Simulation summary

Calculations on Ti2CAs in P63/mmc with TPSS yield an E_f of -1.00 eV atom⁻¹.
Calculations on intermetallic PtCd2In in P4/mmm, No. 123 with mBEEF yield an E_f of -0.14 eV atom⁻¹.
Calculations on CuAgBi in P63mc with PBEsol yield an E_f of 0.23 eV atom⁻¹.
Calculations on HgAlSBr in P3m1, No. 156 with RPA@r²SCAN yield an E_f of -1.03 eV atom⁻¹.
Calculations on Sb2Te5 in Fdd2, No. 43 with BLYP yield an E_f of -0.01 eV atom⁻¹.
With PET-OMat-S (machine-learned potential), we obtain for intermetallic Mg4Rh3Cu in R-3m, No. 166 an E_f of -0.41 eV atom⁻¹.
Calculations on the lithium iridium selenide LiIrSe2 in P-3m1, No. 164 with r2SCAN yield an E_f of -0.77 eV atom⁻¹.
With SG4, we obtain for the gallium aluminum phosphide Ga5AlP6 in P3m1, No. 156 (remark: doubtful: it includes the strain energy of another functional's geometry) an E_f of -0.39 eV atom⁻¹.
With HSE06, we obtain for B4P2AsSb in P3m1, No. 156 an E_f of -0.07 eV atom⁻¹.
With LDA, we obtain for Ga5P2Sb3 in I-4m2 (remark: doubtful: it includes the strain energy of another functional's geometry) an E_f of -0.17 eV atom⁻¹.
With revTPSS, we obtain for intermetallic HfZrCo2Zn in Imm2, No. 44 (remark: doubtful: it includes the strain energy of another functional's geometry) an E_f of -0.34 eV atom⁻¹.
With HSE06, we obtain for the lanthanum tin phosphide La3SnP4 in Pm-3m, No. 221 (remark: doubtful: it includes the strain energy of another functional's geometry) an E_f of -1.24 eV atom⁻¹.
With r²SCAN+D3(BJ), we obtain for Rb2Li2Cd2Se3S in C2, No. 5 an E_f of -1.25 eV atom⁻¹.
Calculations on Al2S2Se in Cc, No. 9 with PET-OMat-S (machine-learned potential) yield an E_f of -0.99 eV atom⁻¹.
Calculations on InAl3N3As in Pm, No. 6 with SevenNet-l3i5 (machine-learned potential) yield an E_f of -0.65 eV atom⁻¹.
Calculations on Fr2LaInI6 in Fm-3m with r²SCAN+D3(BJ)-ATM yield an E_f of -1.70 eV atom⁻¹.
Calculations on NaLi3B2F10 in C2/m, No. 12 with r²SCAN+D3(BJ) (remark: doubtful: it includes the strain energy of another functional's geometry) yield an E_f of -3.14 eV atom⁻¹.
Calculations on SrZnOTe in P63mc, No. 186 with HSE06 yield an E_f of -1.74 eV atom⁻¹.
With PBEsol, we obtain for the cesium tin lead antimonide Cs4SnPbSb4 in I222, No. 23 an E_f of -0.34 eV atom⁻¹.
Calculations on SrRh2B2N in I4/mmm, No. 139 with LAK (remark: doubtful: it includes the strain energy of another functional's geometry) yield an E_f of -0.82 eV atom⁻¹.
Calculations on KIrSe2 in P-3m1 with r2SCAN yield an E_f of -0.78 eV atom⁻¹.
Calculations on Lu6WO12 in R-3 with WC (remark: doubtful: it includes the strain energy of another functional's geometry) yield an E_f of -3.47 eV atom⁻¹.
Calculations on magnesium tantalate in C2/m, No. 12 with LDA (remark: doubtful: it includes the strain energy of another functional's geometry) yield an E_f of -3.12 eV atom⁻¹.
With SCAN, we obtain for the platinum arsenide PtAs in P-3m1, No. 164 (remark: doubtful: it includes the strain energy of another functional's geometry) an E_f of -0.54 eV atom⁻¹.
Calculations on VTi3Si2Ge2 in Pm, No. 6 with PBEsol yield an E_f of -0.63 eV atom⁻¹.
Calculations on the titanium tungsten aluminum carbide TiW5Al2C4 in P3m1, No. 156 with r²SCAN+rVV10 yield an E_f of -0.07 eV atom⁻¹.
Calculations on Ta3CN2 in Amm2, No. 38 with PET-OMat-S (machine-learned potential) yield an E_f of -0.91 eV atom⁻¹.
With r²SCAN+D3(BJ)-ATM, we obtain for Sc2S3 in Pnma an E_f of -2.19 eV atom⁻¹. When Sc2S3 (Fddd) is measured, the formation enthalpy is -1171.5 kJ/mol (298 K).
Calculations on rubidium tetrafluoroaluminate in P4/mmm, No. 123 with r2SCAN yield an E_f of -3.65 eV atom⁻¹.
Calculations on ZnP2 in P-3m1 with LDA yield an E_f of 0.05 eV atom⁻¹. Experiment gives ZnP2 (phase not stated) a formation enthalpy of -101.7 kJ/mol, or -0.3513 eV/atom (298 K, relative to white phosphorus).
With r²SCAN+D3(BJ), we obtain for Nb3SeO8 in C2/m an E_f of -1.93 eV atom⁻¹.
Calculations on TaV4CN4 in P3m1, No. 156 with PBEsol yield an E_f of -1.10 eV atom⁻¹.